DFT results

Cu₂Mg₄Y (Cmmm, no. 65) was studied in DFT-r2SCAN, where its volume equals 20.3 Å³/atom.